With r2SCAN, we obtain for PdLi2 in P6/mmm, No. 191 an enthalpy of formation of -0.3 eV atom⁻¹.

With r2SCAN, we obtain for AgNa2P in Cmcm, No. 63 a calculated band gap Eg of 1.0 eV.